When a surface F atom (bonded to Hf, and to In of the adsorbate; 0.1 Å above the adsorbate-free surface's top heavy atom) beside intact adsorbed InMe3 on fluorinated (1̄11) surface of monoclinic HfO₂ with 18.3 F atoms per nm² (adsorbed at a surface density of 0.76 × 10¹⁴ per cm²) is calculated with r2SCAN ΔSCF on r2SCAN+rVV10 geometries (remark: its lab check passed, but had no case like this; the surface is metastable, as it has a lower form; partly dissociated, with a bond stretched by over 18%; at best metastable, as a reacted form is lower; a bond of the surface opens), the core-level F 1s binding energy (from the vacuum level of the adsorbate-free surface, calibrated to one measured line) is 692.12 eV.
When the aqueous cleavage of the Zn-Te bond of Zn(OH)(H2O)2-TeH (a cluster model of ZnTe) by HBr (3 further explicit waters, etchant at 1 mol/L, its parts already together, a path on which the metal first binds the new group) is calculated with PBE0-D3(BJ)/SMD//B3LYP-D4 (remark: this method missed its lab check; the metal has fewer neighbors than in many solids, so may react far more easily than its film; the metal may hold too few waters; ωB97M-V's barriers on metals are below measured ones), the Gibbs energy barrier at 25 °C (largest rise from the reactants or any minimum reached first) is 55.1 kJ/mol and the log10 of the Eyring rate per bond in s⁻¹ (25 °C, 1 mol/L of preassociated etchant) is 3.1.
When the reaction Hf* + 4 F* + 4 CF3COOH(g) → Hf vacancy + Hf(CF3COO)4(g) + 4 HF(g) at a top Hf atom (originally bonded to 6 F; already out on the surface, 6.3 Å from its lattice site) on F-covered monoclinic HfO₂(1̄11), 18.3 F atoms/nm² (reconstructed surface, 1.31 nm² cell) is calculated with r2SCAN+rVV10 (remark: this method missed its lab check on which materials etch; the surface has many rebuilt forms, and lower ones may exist; the surface is metastable, as it has a lower form), the overall reaction energy per atom removed is 3.22 eV.
We ran HSE06-D3(BJ)//r2SCAN+rVV10 with a ωB97M-V cluster correction on the reaction H(g) + Cl* → HCl(g) (abstraction by a radical) at a surface Sn atom next to Ge on Cl-covered Ge(001)-2×1 (2.56 nm² supercell) (remark: r2SCAN+rVV10 missed its lab check on barriers) and found that its activation barrier (from the adsorbed state) is 0.18 eV, its transition-state energy (relative to the separated reactants) is 0.18 eV, its reverse barrier (from an intermediate) is 1.58 eV and its overall barrier (largest rise from any state to a later one, desorption included) is 0.28 eV.